Calculated properties

[a mean-field microkinetic model on rev-vdW-DF2 (worse than guessing on published processes)] thermal ALD of Ru on Ru(0001) from Ru(hfac)2(CO)2, then H2O, doses: 10 Pa for 2 s then 100 Pa for 10 s, with 5 s purges, hfac: hexafluoroacetylacetonate (remark: this model missed its lab check; the model has no sink for the precursor's carbon, so any that stays limits growth; self-limited growth): net GPC (Ru, 300 °C) = 1.1 atoms/nm², net GPC (Ru, 400 °C) = 0.95 atoms/nm²